Formula  Symmetry  System  Functional  Remark  Result
(Ba + Ta)-doped rutile TiO2 (8-f.u. cell, Ti sites substituted with 1 Ba and 2 Ta)  -  lowest arrangement found, stress-free, space group Cm, the ideal rutile cell's axes a ≤ b, single domain at 0 K and fixed strain  DFT-LDA  the same calculation in r2SCAN+rVV10 missed its lab check; the rutile cell is probably only metastable; the rutile cell is partly reconstructed; undoped rutile TiO2 comes out much too soft  static relative permittivity ε_r (lowest principal value) 10.2; intermediate principal value of the static permittivity tensor 28.6; largest principal static dielectric constant 36.5
SiO2  P3121  α-quartz structure, in tension along [0001], other stresses relaxed  r²SCAN  -  d(Si–O) of the most stretched bond at tensile strain ε = 25% 1.655 Å; d(Si–O) of the most stretched bond at tensile strain ε = 27.5% 1.665 Å; d(Si–O) of the most stretched bond at tensile strain ε = 30% 1.673 Å; d(Si–O) of the most stretched bond at tensile strain ε = 32.5% 1.686 Å; d(Si–O) of the most stretched bond at tensile strain ε = 35% 1.695 Å; d(Si–O) of the most stretched bond at tensile strain ε = 37.5% 1.710 Å